{"formula": "layered perovskite Sr2RuO4", "sg": "I4/mmm", "xc": "r²SCAN", "average QTAIM charge of Sr [e]": 1.60, "average QTAIM charge of Ru [e]": 1.82, "average QTAIM charge of O [e]": -1.25}
{"formula": "U2Ni2Sn", "sg": "P4/mbm", "xc": "r²SCAN", "average QTAIM charge of U [e]": 1.24, "average QTAIM charge of Ni [e]": -0.94, "average QTAIM charge of Sn [e]": -0.60}
{"formula": "Y3Pt2AuIn3", "sg": "P-62m", "xc": "r²SCAN", "average QTAIM charge of Y [e]": 1.74, "average QTAIM charge of Pt [e]": -1.90, "average QTAIM charge of Au [e]": -1.40, "average QTAIM charge of In [e]": 0.00}
{"formula": "LaZn11Al", "sg": "C2/m", "xc": "r²SCAN", "average QTAIM charge of La [e]": 1.35, "average QTAIM charge of Zn [e]": -0.20, "average QTAIM charge of Al [e]": 0.82}
{"formula": "LiSbS2", "sg": "R-3", "xc": "r²SCAN", "average QTAIM charge of Li [e]": 0.91, "average QTAIM charge of Sb [e]": 1.20, "average QTAIM charge of S [e]": -1.06}
{"formula": "TaRhGa", "sg": "P63/mmc", "xc": "r²SCAN", "average QTAIM charge of Ta [e]": 1.03, "average QTAIM charge of Rh [e]": -1.07, "average QTAIM charge of Ga [e]": 0.03}
{"formula": "MgTiPtCu", "sg": "F-43m", "xc": "r²SCAN", "average QTAIM charge of Mg [e]": 1.60, "average QTAIM charge of Ti [e]": 1.48, "average QTAIM charge of Pt [e]": -2.33, "average QTAIM charge of Cu [e]": -0.76}
{"formula": "BaAlSi2", "sg": "Pnma", "xc": "r²SCAN", "average QTAIM charge of Ba [e]": 1.23, "average QTAIM charge of Al [e]": 1.67, "average QTAIM charge of Si [e]": -1.45}
{"formula": "Y4W2Ge3C3", "sg": "C2/c", "xc": "r²SCAN", "average QTAIM charge of Y [e]": 1.66, "average QTAIM charge of W [e]": 1.01, "average QTAIM charge of Ge [e]": -1.01, "average QTAIM charge of C [e]": -1.88}
{"formula": "(NH4)2SnF6", "sg": "P-3m1", "xc": "r²SCAN+rVV10", "average QTAIM charge of N [e]": -1.14, "average QTAIM charge of H [e]": 0.51, "average QTAIM charge of Sn [e]": 2.82, "average QTAIM charge of F [e]": -0.77}
{"formula": "Tl2PdCl4", "sg": "P4/mmm", "xc": "r²SCAN+rVV10", "average QTAIM charge of Tl [e]": 0.76, "average QTAIM charge of Pd [e]": 0.65, "average QTAIM charge of Cl [e]": -0.54}
{"formula": "LaCuMgTe3", "sg": "P21/m", "xc": "r²SCAN+rVV10", "average QTAIM charge of La [e]": 1.70, "average QTAIM charge of Cu [e]": 0.12, "average QTAIM charge of Mg [e]": 1.65, "average QTAIM charge of Te [e]": -1.16}
{"formula": "Li4(OH)3I", "sg": "P21/m", "xc": "r²SCAN", "average QTAIM charge of Li [e]": 0.89, "average QTAIM charge of O [e]": -1.46, "average QTAIM charge of H [e]": 0.55, "average QTAIM charge of I [e]": -0.83}
{"formula": "K3Sm2HoO6", "sg": "C2/m", "xc": "r²SCAN", "average QTAIM charge of K [e]": 0.81, "average QTAIM charge of Sm [e]": 2.10, "average QTAIM charge of Ho [e]": 2.12, "average QTAIM charge of O [e]": -1.46}
{"formula": "AgPaCl6", "sg": "C2/m", "xc": "r²SCAN+rVV10", "average QTAIM charge of Ag [e]": 0.66, "average QTAIM charge of Pa [e]": 2.66, "average QTAIM charge of Cl [e]": -0.55}
{"formula": "Ca2MgSi2", "sg": "P4/mbm", "xc": "r²SCAN", "average QTAIM charge of Ca [e]": 1.33, "average QTAIM charge of Mg [e]": 1.12, "average QTAIM charge of Si [e]": -1.89}
{"formula": "Rh(SH)S", "sg": "R3m", "xc": "r²SCAN+rVV10", "average QTAIM charge of Rh [e]": 0.62, "average QTAIM charge of H [e]": 0.15, "average QTAIM charge of S [e]": -0.39}
{"formula": "C11H8AgN3O3S", "sg": "P-1", "xc": "r²SCAN+rVV10", "average QTAIM charge of Ag [e]": 0.63, "average QTAIM charge of C [e]": 0.20, "average QTAIM charge of O [e]": -1.33, "average QTAIM charge of N [e]": -0.98, "average QTAIM charge of H [e]": 0.12, "average QTAIM charge of S [e]": 3.16}
{"formula": "VPd15In4", "sg": "P4/mmm", "xc": "r²SCAN", "average QTAIM charge of V [e]": 1.31, "average QTAIM charge of Pd [e]": -0.31, "average QTAIM charge of In [e]": 0.84}
{"formula": "Er5Ru19P12", "sg": "P-62m", "xc": "r²SCAN", "average QTAIM charge of Er [e]": 1.70, "average QTAIM charge of Ru [e]": -0.19, "average QTAIM charge of P [e]": -0.41}
{"formula": "RuZnP", "sg": "Pnma", "xc": "r²SCAN", "average QTAIM charge of Ru [e]": -0.17, "average QTAIM charge of Zn [e]": 0.56, "average QTAIM charge of P [e]": -0.39}
{"formula": "LiTb2FeO6", "sg": "R-3", "xc": "r²SCAN+U", "average QTAIM charge of Li [e]": 0.89, "average QTAIM charge of Tb [e]": 2.21, "average QTAIM charge of Fe [e]": 1.99, "average QTAIM charge of O [e]": -1.22}
{"formula": "Mn3Ti3Sb2O16", "sg": "P1", "xc": "r²SCAN+U", "average QTAIM charge of Mn [e]": 1.90, "average QTAIM charge of Ti [e]": 2.38, "average QTAIM charge of Sb [e]": 3.07, "average QTAIM charge of O [e]": -1.19}
{"formula": "Sr2AgAu3Zn4", "sg": "P-4m2", "xc": "r²SCAN", "average QTAIM charge of Sr [e]": 1.45, "average QTAIM charge of Ag [e]": -0.42, "average QTAIM charge of Au [e]": -1.11, "average QTAIM charge of Zn [e]": 0.21}
{"formula": "SrTb2Fe2O7", "sg": "P42/mnm", "xc": "r²SCAN+U", "average QTAIM charge of Sr [e]": 1.62, "average QTAIM charge of Tb [e]": 2.17, "average QTAIM charge of Fe [e]": 1.87, "average QTAIM charge of O [e]": -1.39}
{"formula": "Sr4Zn3Al", "sg": "Pmm2", "xc": "r²SCAN", "average QTAIM charge of Sr [e]": 1.24, "average QTAIM charge of Zn [e]": -1.39, "average QTAIM charge of Al [e]": -0.77}
{"formula": "Ca3Pt8Ag", "sg": "R3m", "xc": "r²SCAN", "average QTAIM charge of Ca [e]": 1.44, "average QTAIM charge of Pt [e]": -0.56, "average QTAIM charge of Ag [e]": 0.21}
{"formula": "Sr6Bi2SbN", "sg": "P21/c", "xc": "r²SCAN+rVV10", "average QTAIM charge of Sr [e]": 1.36, "average QTAIM charge of Bi [e]": -2.03, "average QTAIM charge of Sb [e]": -2.05, "average QTAIM charge of N [e]": -2.08}
{"formula": "Nb2VSi2", "sg": "P4/mbm", "xc": "r²SCAN", "average QTAIM charge of Nb [e]": 0.81, "average QTAIM charge of V [e]": 0.75, "average QTAIM charge of Si [e]": -1.18}
{"formula": "MgAg8Ga6", "sg": "R-3", "xc": "r²SCAN", "average QTAIM charge of Mg [e]": 1.53, "average QTAIM charge of Ag [e]": -0.30, "average QTAIM charge of Ga [e]": 0.15}
{"formula": "Ca2Cu3P4", "sg": "Ibam", "xc": "r²SCAN", "average QTAIM charge of Ca [e]": 1.43, "average QTAIM charge of Cu [e]": 0.15, "average QTAIM charge of P [e]": -0.83}
{"formula": "C2H18N8O8P2", "sg": "P-1", "xc": "r²SCAN+rVV10", "average QTAIM charge of C [e]": 1.82, "average QTAIM charge of H [e]": 0.52, "average QTAIM charge of P [e]": 3.87, "average QTAIM charge of O [e]": -1.51, "average QTAIM charge of N [e]": -1.08}